{"compound": "Mo3S2Se3Te", "space_group": "Cm", "system": "2D slab, 2 layers", "method": "r2SCAN+D3(BJ)", "cleavage energy [J/m²]": 0.51}
{"compound": "UNa2I6", "space_group": "R-3", "system": "2D slab, 1 layer", "method": "rVV10", "remark": "doubtful: the reference from which the result counts may be unsound", "cleavage energy [J/m²]": 0.20}
{"compound": "gray As", "space_group": "R-3m", "system": "sheet, 2 layers", "method": "PET-OMat-S+D3(BJ) (machine-learned potential)", "cleavage energy [J/m²]": 0.77}
{"compound": "Hf3S4SeTe", "space_group": "Cm", "system": "2D slab, 1 layer", "method": "rVV10", "cleavage energy [J/m²]": 0.35}